Simulation summary

We ran r²SCAN on HSE06 geometries on the Bi–vacancy pair (E center) (V_Si–Bi_Si) in diamond cubic elemental silicon in Fd-3m, cubic (-1 charge state, spin-1, near-C_3v symmetry) and found that its sum of Bi atomic spin populations is 0.00 electrons and its sum of Si atomic spin populations is 2.00 electrons.